HfTiO4 (space group P2/c), (001) surface, 7.6 Å film
functional: PBE
electron affinity: 3.64 eV

(1 1 0) γ-CuBr surface (space group F4̄3m), 10.1 Å slab
functional: PBE
electron affinity: 4.00 eV